35-nm-thick silicon with 4×10²⁰ As atoms/cm³ on a wafer with 4×10¹⁸ B atoms/cm³ following heat treatment at 1100 °C for 0.5 s
functional: our DFT code (PBEsol)
junction shift due to drive-in: 4.28 nm
R_sheet: 214 Ω/sq
profile slope at x_j: 0.719 nm/decade
electrically active impurity concentration at the surface: 14.3 10¹⁹ cm⁻³

Si:P (32 nm, 1×10²¹ cm⁻³) on Si:B (1×10¹⁸ cm⁻³) annealed 0.007 s at 1250 °C
functional: VASP (LDA)
junction shift due to drive-in: 16.1 nm
R_sheet: 123 Ω/sq
profile slope at x_j: 1.70 nm/decade
electrically active impurity concentration at the surface: 44.4 10¹⁹ cm⁻³

60-nm-thick silicon with 5.3×10²⁰ P atoms/cm³ on a wafer with 1×10¹⁸ In atoms/cm³ following heat treatment at 1215 °C for 0.001 s
functional: VASP (r2SCAN) with the Fermi model
junction shift due to drive-in: 5.51 nm
R_sheet: 86.1 Ω/sq
profile slope at x_j: 0.613 nm/decade
electrically active impurity concentration at the surface: 29.9 10¹⁹ cm⁻³